DFT results

Mg2Au3Bi (space group P4/mmm) by r2SCAN → Bader partial charge averaged over Mg sites 1.63 e, Bader partial charge averaged over Au sites -1.21 e, Bader partial charge averaged over Bi sites 0.36 e
orthorhombic KCu2VSe4 (space group Ama2) by r2SCAN → electron band mass 4.00 mₑ
orthorhombic TbZn3 (space group Pnma) by r2SCAN → plasma frequency ω_p 3.66 eV, root-mean-square Fermi velocity 4.66 ×10⁵ m/s, bulk resistivity × electron mean free path 18.0 ×10⁻¹⁶ Ω m², plasma frequency along the direction where it is lowest 3.26 eV, ω_p,max 4.01 eV, ρλ product along the best axis 14.6 ×10⁻¹⁶ Ω m²
triclinic C30H36Cl4Mn2N6 (space group P-1) by r2SCAN+rVV10 → calculated E_g 2.07 eV
orthorhombic YCoC2 (space group Cmcm) by r2SCAN → C_abs/V of a small sphere in water (400–700 nm) 14 μm²/μm³, C_abs/V of a small sphere in water (700–1350 nm) 4.0 μm²/μm³
monoclinic C14H16N2O2S4 (space group P21/c) by r2SCAN+rVV10 → average volume per atom 10.2 Å³ per atom
rhombohedral Li2TlAgCl6 (space group R3) by r2SCAN shifted to the HSE06 gap → calculated blueshift of the absorption onset from the bandgap 0.20 eV, lowest photon energy with direct absorption coefficient α_dir ≥ 10 μm⁻¹ 2.78 eV, linear absorption coefficient (direct transitions, 589 nm) 0.00 per μm, ideal solar cell efficiency η (thickness L = 0.5 μm, direct absorption) 12.9 %
orthorhombic Mg7InGa5 (space group Imm2) by r2SCAN → number of electrons in occupied 5s states per In atom 1.7, indium 5s band centre (filled states only, Fermi level at zero) -4.65 eV, number of electrons in occupied 5p states per In atom 2.4, indium 5p band centre (filled states only, Fermi level at zero) -2.74 eV, number of electrons in occupied 4s states per Ga atom 1.4, gallium 4s band centre (filled states only, Fermi level at zero) -6.10 eV
Cu2InAlS4 (space group I-4) by r2SCAN → magnitude of C_Q(Al) 0.553 MHz, highest NQR transition frequency for Al 0.166 MHz, V_zz(S) 5.16 ×10²¹ V/m², S quadrupolar asymmetry parameter η_Q 0.98, magnitude of C_Q(S) 8.66 MHz, highest NQR transition frequency for S 4.97 MHz
orthorhombic Y4AuInO (space group Cmcm) by r2SCAN → N(E_F) 0.29 per eV per atom
monoclinic BiTiSe2 (space group C2/c) by r2SCAN → elastic stiffness constant C46 -3.5 GPa
Ti4MoCu (space group P4/mmm) by r2SCAN → V_zz(Mo) 3.81 ×10²¹ V/m², Mo quadrupolar asymmetry parameter η_Q 0.00, magnitude of C_Q(Mo) 2.03 MHz, highest NQR transition frequency for Mo 0.608 MHz, V_zz(Cu) -2.59 ×10²¹ V/m², Cu quadrupolar asymmetry parameter η_Q 0.00